Computed values

Within r2SCAN, Sc3Ni2RuGa3 (P-62m) is found to have a 11 component of the elastic stiffness tensor in Voigt notation of 210 GPa, a 12 component of the elastic stiffness tensor in Voigt notation of 104 GPa, a 13 component of the elastic stiffness tensor in Voigt notation of 94.6 GPa, a 33 component of the elastic stiffness tensor in Voigt notation of 151 GPa and a 44 component of the elastic stiffness tensor in Voigt notation of 49.7 GPa.
Ca3CoNb2O9 (P21/c) was studied in r2SCAN+U, where its 11 component of the elastic stiffness tensor in Voigt notation equals 278 GPa, its 12 component of the elastic stiffness tensor in Voigt notation equals 107 GPa, its 13 component of the elastic stiffness tensor in Voigt notation equals 91.3 GPa, its 22 component of the elastic stiffness tensor in Voigt notation equals 252 GPa, its 23 component of the elastic stiffness tensor in Voigt notation equals 107 GPa and its 33 component of the elastic stiffness tensor in Voigt notation equals 287 GPa.